DFT results

crystal, system, functional, remark, result
cubic BN (F-43m) with Se/(Se+N) = 1.56% (1.3×10²¹ cm⁻³), "regularly spaced neutral dopants, constrained to the pristine r2SCAN cell, no SO coupling", HSE06 on r2SCAN geometries, this method missed its lab check, optical effective mass for the same electron doping modeled by a rigid Fermi-level shift in the undoped host 0.407 m_e; unscreened plasma energy of the undoped host in the rigid-band approximation at the same electron concentration 2.12 eV
"Te-doped AlSb (F-43m, 6.25% of Sb sites substituted, 1.1×10²¹ cm⁻³)", "periodic dopant array, charge state q = 0, cell fixed to the undoped r2SCAN+rVV10 lattice, no SOC", r2SCAN meta-GGA, the same calculation in HSE06 missed its lab check; the sampled k-points may miss some valleys, "electron optical effective mass (undoped host, same electron concentration, jellium background) 0.413 m_e; unscreened plasma frequency of the undoped host with the same number of electrons in a jellium background 1.89 eV"
diamond (Fd-3m) with As on 3.12% of the C sites (5.5×10²¹ cm⁻³), "periodic array of neutral dopants, at the undoped r2SCAN lattice, no spin-orbit coupling", LAK on r2SCAN geometries, the same calculation in HSE06 missed its lab check, optical effective mass for the same electron doping modeled by a rigid Fermi-level shift in the undoped host 0.462 m_e; unscreened plasma energy of the undoped host in the rigid-band approximation at the same electron concentration 4.07 eV
heavily doped Si (Fd-3m) with Be substituting for 1.56% of the host atoms (7.7×10²⁰ cm⁻³), "regularly spaced neutral dopants, constrained to the pristine r2SCAN cell, no SO coupling", r2SCAN meta-GGA, the same calculation in HSE06 missed its lab check, "m_opt (pristine host, rigid-band model, equal hole density) 0.393 m_e; unscreened free-carrier plasma energy from rigid emptying of the undoped host's valence bands to the same hole concentration 2.33 eV"